Calculated properties

formula  space group  method  result
CsRbTlInTe2  Pm  DFT (LDA)  electron effective mass 0.92 m₀
Y2NiZn  P4/mmm  MACE-MPA-0 (machine-learned potential)  elastic stiffness constant C44 28.07 GPa; VRH Poisson's ratio 0.315; longitudinal wave speed cL in a polycrystal 4.187 km s⁻¹; aggregate shear-wave velocity VS 2.177 km s⁻¹; elastic-constant Debye temperature TD 262.4 K